Computed values

| Crystal | Symmetry | Method | Remark | Energy of mixing from V2Bi and Hf2Bi in the I4/mmm structure [meV/atom] |
|---|---|---|---|---|
| HfV₃Bi₂ | Cmcm, no. 63 | r²SCAN | doubtful: the cell and its end members may not have kept one structure | -70.40 |